Simulation summary

- Y-Ga-Al compound Y₃GaAl₂ (space group P-3m1): r2SCAN principal component of the electric field gradient at the gallium site 0.88 ×10²¹ V/m², gallium electric field gradient (EFG) asymmetry parameter 0.00, absolute value of eQV_zz/h at the gallium nucleus 3.65 MHz, highest zero-field quadrupole resonance frequency of the Ga nuclei 1.82 MHz, principal component of the electric field gradient at the aluminum site -0.16 ×10²¹ V/m², aluminum electric field gradient (EFG) asymmetry parameter 0.00
- CsSe₃Te (space group P2₁/c): r²SCAN+rVV10 principal component of the electric field gradient at the cesium site 2.59 ×10²¹ V/m², cesium electric field gradient (EFG) asymmetry parameter 0.11, absolute value of eQV_zz/h at the cesium nucleus 0.215 MHz, highest zero-field quadrupole resonance frequency of the Cs nuclei 0.046 MHz, principal component of the electric field gradient at the tellurium site -99.9 ×10²¹ V/m², tellurium electric field gradient (EFG) asymmetry parameter 0.09
- barium zinc iridium oxide (Ba₄ZnIr₂O₁₀) (space group Cmc2₁): r2SCAN principal component of the electric field gradient at the zinc site -5.67 ×10²¹ V/m², zinc electric field gradient (EFG) asymmetry parameter 0.20, absolute value of eQV_zz/h at the zinc nucleus 16.7 MHz, highest zero-field quadrupole resonance frequency of the Zn nuclei 4.98 MHz
- C12H9N3O2S (space group P-1): r²SCAN+rVV10 principal component of the electric field gradient at the sulfur site 20.7 ×10²¹ V/m², sulfur electric field gradient (EFG) asymmetry parameter 0.67, absolute value of eQV_zz/h at the sulfur nucleus 34.8 MHz, highest zero-field quadrupole resonance frequency of the S nuclei 18.7 MHz
- Cl₂I₄PuRb₂ (space group C2/m): r²SCAN+U principal component of the electric field gradient at the rubidium site -1.23 ×10²¹ V/m², rubidium electric field gradient (EFG) asymmetry parameter 0.54, absolute value of eQV_zz/h at the rubidium nucleus 3.98 MHz, highest zero-field quadrupole resonance frequency of the Rb nuclei 2.09 MHz, principal component of the electric field gradient at the iodine site 19.1 ×10²¹ V/m², iodine electric field gradient (EFG) asymmetry parameter 0.39
- palladium gallium antimonide (Pd₉GaSb₂) (space group P4/mmm): r2SCAN principal component of the electric field gradient at the gallium site 0.00 ×10²¹ V/m², principal component of the electric field gradient at the antimony site 2.22 ×10²¹ V/m², antimony electric field gradient (EFG) asymmetry parameter 0.00, absolute value of eQV_zz/h at the antimony nucleus 29.2 MHz, highest zero-field quadrupole resonance frequency of the Sb nuclei 8.75 MHz
- terbium cobalt gallium sulfide (Tb₃CoGaS₇) (space group P6₃): r2SCAN principal component of the electric field gradient at the cobalt site -9.86 ×10²¹ V/m², cobalt electric field gradient (EFG) asymmetry parameter 0.31, absolute value of eQV_zz/h at the cobalt nucleus 100 MHz, highest zero-field quadrupole resonance frequency of the Co nuclei 21.3 MHz, principal component of the electric field gradient at the gallium site -0.32 ×10²¹ V/m², gallium electric field gradient (EFG) asymmetry parameter 0.20
- strontium palladium platinum germanide (SrPdPtGe₂) (space group P4/nmm): r2SCAN principal component of the electric field gradient at the strontium site 1.48 ×10²¹ V/m², strontium electric field gradient (EFG) asymmetry parameter 0.00, absolute value of eQV_zz/h at the strontium nucleus 10.9 MHz, highest zero-field quadrupole resonance frequency of the Sr nuclei 1.81 MHz, principal component of the electric field gradient at the palladium site 6.07 ×10²¹ V/m², palladium electric field gradient (EFG) asymmetry parameter 0.00